SrMgSi (Pnma), (100) surface, 7.7 Å film by HSE06 => electron affinity 3.15 eV
KLi2Sb (Pmmn), (010)-oriented surface, 14.0 Å film by r2SCAN => electron affinity 1.67 eV